triclinic C9H12N2O3 in P-1; r2SCAN+rVV10; number of 2p electrons per carbon atom in filled states: 2.6; occupied C 2p band center relative to the valence band maximum: -5.21 eV; number of 1s electrons per hydrogen atom in filled states: 0.6; occupied H 1s band center relative to the valence band maximum: -5.87 eV; number of 2p electrons per oxygen atom in filled states: 4.6; occupied O 2p band center relative to the valence band maximum: -4.06 eV
monoclinic La8CoIrPd2 in P2/m; DFT-r2SCAN; number of 5d electrons per iridium atom in filled states: 7.9; band center ε_5d − E_F of occupied Ir states: -2.98 eV; number of 4d electrons per palladium atom in filled states: 9.1; band center ε_4d − E_F of occupied Pd states: -3.74 eV
monoclinic C17H10F5FeNO in P2_1; r2SCAN+rVV10; number of 2p electrons per carbon atom in filled states: 2.6; occupied C 2p band center relative to the valence band maximum: -5.86 eV; number of 2p electrons per oxygen atom in filled states: 4.6; occupied O 2p band center relative to the valence band maximum: -5.88 eV; number of 2p electrons per fluorine atom in filled states: 5.0; occupied F 2p band center relative to the valence band maximum: -7.40 eV
CsK(SH)2 in Pm; r2SCAN+rVV10; number of 3p electrons per sulfur atom in filled states: 5.0; occupied S 3p band center relative to the valence band maximum: -1.22 eV
orthorhombic HfZr2RhAu2Al3 in Amm2; DFT-r2SCAN; number of 5d electrons per hafnium atom in filled states: 2.9; band center ε_5d − E_F of occupied Hf states: -2.38 eV; number of 4d electrons per zirconium atom in filled states: 3.0; band center ε_4d − E_F of occupied Zr states: -2.12 eV; number of 4d electrons per rhodium atom in filled states: 8.4; band center ε_4d − E_F of occupied Rh states: -3.09 eV
Ti4CuGe3 in I4/mcm; DFT-r2SCAN; number of 3d electrons per titanium atom in filled states: 3.0; band center ε_3d − E_F of occupied Ti states: -1.69 eV; number of 3d electrons per copper atom in filled states: 9.7; band center ε_3d − E_F of occupied Cu states: -3.52 eV; number of 4s electrons per germanium atom in filled states: 1.4; band center ε_4s − E_F of occupied Ge states: -9.35 eV
In2Rh3O8 in C2/m; DFT-r2SCAN; number of 5s electrons per indium atom in filled states: 0.6; band center ε_5s − E_F of occupied In states: -5.90 eV; number of 5p electrons per indium atom in filled states: 0.7; band center ε_5p − E_F of occupied In states: -5.06 eV; number of 4d electrons per rhodium atom in filled states: 7.2; band center ε_4d − E_F of occupied Rh states: -2.75 eV
rhombohedral EuZr(BO3)2 in R-3; DFT-r2SCAN; number of 2p electrons per boron atom in filled states: 1.0; occupied B 2p band center relative to the valence band maximum: -8.65 eV; number of 2p electrons per oxygen atom in filled states: 4.9; occupied O 2p band center relative to the valence band maximum: -6.95 eV